Calculated properties

Formula & Case & Method & Remark & Result \\
\hline
otherwise clean GaAs(001)-β2(2×4) surface & reaction AsH2* → AsH* + H* (decomposition of an adsorbed fragment; the group's H moves to a surface As atom that is three or more bonds from its site, and its As atom bonds to a surface Ga atom that is two bonds from its site) at a threefold atom at the trench's edge and the dimer atom that it bears (Ga-AsH2 and As-H), 2.55 nm² cell & RPBE//r2SCAN+rVV10 & r2SCAN+rVV10 missed its lab check on barriers & barrier height 1.47 eV; backward reaction barrier 0.83 eV \\
amorphous Al2O3 with 7.2 OH per nm² & etch step *Al + *OH + HF(g) + HF(g) → *Al-F + HF(g) + H2O(g) (HF turning OH into H2O, with a second HF as the proton's relay), 1.11 nm² cell & RPBE//r2SCAN+rVV10 & not checked against measurements; one patch of a glass that a learned potential made; other bonds change too; the surface is metastable, as it has a lower form & intrinsic activation energy (relative to the adsorbed reactant) 0.45 eV \\
otherwise clean AlN(10-10) & reaction In(CH3)3(g) + NH2* → NH(In(CH3)2)* + CH4(g) (exchange with a surface group; the two bonds swap partners) at a surface Al atom, a neighbouring N bears H, 1.23 nm² cell & ωB97M-V//r2SCAN+rVV10 & not checked against measurements; the reference surface relaxed to a lower form; the surface rearranged as it relaxed & activation barrier from the adsorbed state 2.00 eV; energy of the transition state above the separated reactants -0.48 eV \\
bare Ru(0001) surface & reaction AcOH → OAc* + H* (by O-H scission; AcOH = acetic acid), 1.01 nm² cell & r2SCAN+rVV10 & this method missed its lab check on barriers & Ea from the adsorbed state 0.39 eV; saddle-point energy relative to the isolated reactants -0.72 eV \\
otherwise clean Si(001)-2×1 with rebonded SB steps & reaction Cl* + H* → HCl(g) (recombinative desorption) at two neighbouring rebonded atoms at a step's foot (Si-Cl and Ge-H), 4.73 nm² cell & rev-vdW-DF2//r2SCAN+rVV10 & r2SCAN+rVV10 missed its lab check on barriers; a structure isn't fully relaxed; no saddle was found; the steps were kept buckled, though a level form with spins is lower in some methods & barrier height 2.27 eV \\
bare Mo(110) surface & reaction C2H5O* + H2O → EtOH + OH* at a full inhibitor layer of ethanol (bound by EtOH → C2H5O* + ½ H2; 5.9 per nm²), 1.54 nm² cell & RPBE//r2SCAN+rVV10 & r2SCAN+rVV10 missed its lab check on layers' densities and losses; a barrierless path may exist; includes a rearrangement of the surface; the reference surface relaxed to a lower form & Ea from the adsorbed state 0.00 eV \\
SiO₂ (amorphous, OH surface density 4.1/nm²) & etch step (*O)SiF3 + FNO(g) → *ONO + SiF4(g) (FNO breaking the last Si-O back bond; once the site has reacted with 2 HF), at the Si that starts bonded to F at 1.56, F at 1.57, F at 1.57 and O at 1.60 Å, whose 1.60 Å bond breaks, 1.45 nm² cell & HSE06-D3(BJ)//r2SCAN+rVV10 & r2SCAN+rVV10 missed its lab check on barriers; a lower path may exist; one patch of a glass that a learned potential made; one site of one small amorphous model; the surface is metastable, as it has a lower form & energy barrier from the adsorbed reactants to the transition state 0.43 eV; ΔETS vs. isolated reactants 0.10 eV; reverse barrier from an intermediate 0.32 eV; overall energy barrier (largest increase from any state to a subsequent one, including desorption) 0.43 eV \\
4H-SiC(0001), with one H on each top Si atom & etch step (*C)3SiH + HCl(g) → (*C)2SiHCl + *CH (HCl breaking the Si-C back bond), 0.98 nm² cell & rev-vdW-DF2//r2SCAN+rVV10 & r2SCAN+rVV10 missed its lab check on barriers; on the hexagonally stacked one of this polytype's two terraces & energy barrier from the adsorbed reactants to the transition state 2.57 eV; ΔETS vs. isolated reactants 2.45 eV; ΔE‡_rev 1.31 eV; Ea,overall (largest value of later-state energy minus earlier-state energy) 2.57 eV \\
Si(100) 2×1 with both atoms of every dimer bearing one H & etch step (*Si)2(*SiH)SiH + HF(g) → (*Si)2(*SiH)SiF + H2(g) (HF replacing H), 1.18 nm² cell & rev-vdW-DF2//r2SCAN+rVV10 & r2SCAN+rVV10 missed its lab check on barriers & intrinsic activation energy (relative to the adsorbed reactant) 1.24 eV; ΔETS (relative to the separated reactants) 1.05 eV; backward barrier from the adsorbed product state 2.08 eV; overall barrier including desorption (largest rise from any state to a later one) 1.24 eV \\
bare monoclinic HfO2(-111) & reaction HfCl3* → HfCl2* + Cl* (further dissociation; following HfCl4 → HfCl3* + Cl*; the grafted Hf is bonded to two O of the surface), 1.31 nm² cell & rev-vdW-DF2//r2SCAN+rVV10 & not checked against measurements & activation barrier relative to the start of the reaction pathway 0.53 eV; backward reaction barrier 0.08 eV; overall kinetic barrier (largest cumulative energy climb between any state and a later one) 0.53 eV \\
zinc-blende ZnS(110), with one H2S for each top Zn, a third of them split into SH and H & reaction S-H* + SiMe3(NMe2) → S-SiMe3* + HNMe2 (first ligand exchange), 1.22 nm² cell & r2SCAN+rVV10 & this method missed its lab check on barriers; a barrierless path may exist; a higher saddle may lie on the way; a lower path may exist; the reference surface relaxed to a lower form; the saddle covers only a later part of the step & activation barrier relative to the start of the reaction pathway 2.86 eV; energy of the transition state above the separated reactants 1.89 eV; backward barrier from the adsorbed products 1.01 eV; overall energy barrier including desorption (largest rise from any state to a later one) 2.86 eV \\
hydroxylated monoclinic ZrO2(-111), with 4.5 bridging OH per nm² & reaction hexyne → C6H10* (in which its C bonds to the surface's O; hexyne = 3-hexyne), 1.33 nm² cell & r2SCAN+rVV10 & this method missed its lab check on barriers & Ea from the adsorbed state 1.30 eV; saddle-point energy relative to the isolated reactants 0.49 eV \\
Nb(110) with 3.3 Cl per nm² on its terrace & etch step *NbOCl + *Cl → NbOCl2(g) (the Nb is an adatom, and takes Cl from the terrace), 1.23 nm² cell & RPBE//r2SCAN+rVV10 & not checked against measurements & activation energy barrier 0.42 eV; reverse barrier from an intermediate 0.16 eV \\
Si₄₄N₆₂H₂₆ supercell representing amorphous SiN:H with 20 at% H & reaction Si-H + H2S → Si-SH + H2 of one molecule with one Si-H bond, mean over 3 typical bonds & r2SCAN+rVV10 & barely checked against measurements; the glass is a bond-switching model; probably about 0.2 eV too low, to judge by coupled cluster on molecules; at some sites it includes the molecule's move from another atom, where it may react more easily & ETS − E(lowest state of the molecule beside the bond) 1.35 eV \\
bare Cu(111) & reaction Hf(OtBu)4 → C16H35HfO4* + H* (by C-H scission; Hf(OtBu)4 = tetrakis(tert-butoxo)hafnium), 1.48 nm² cell & r2SCAN+rVV10 & this method missed its lab check on barriers & Ea from the adsorbed state 1.27 eV; saddle-point energy relative to the isolated reactants -0.35 eV \\
β-Si₃N₄(0001) with mixed NH₂ (6.0 per nm²) and NH (6.0 per nm²) termination & reaction N-H* + SiH(NMe2)3 → N-Si(NMe2)3* + H2 (first ligand exchange), 1.50 nm² cell & RPBE//r2SCAN+rVV10 & r2SCAN+rVV10 missed its lab check on barriers & activation barrier from the adsorbed state 2.61 eV; energy of the transition state above the separated reactants 3.06 eV; backward barrier from the adsorbed products 1.33 eV \\